Computed values

With GGA-PBE, we obtain for tetragonal BiPdPt (space group I4/mmm, tetragonal) a formation energy of -0.20 eV per atom.